Simulation summary

compound  theory  cohesive energy by diffusion Monte Carlo [eV per atom]
orthorhombic rubidium perchlorate  diffusion Monte Carlo on cohesion (with LDA's fixed nodes)  2.82
K2PtCl6-type rubidium hexachlorotellurate  diffusion Monte Carlo on cohesion (with LDA's fixed nodes)  2.76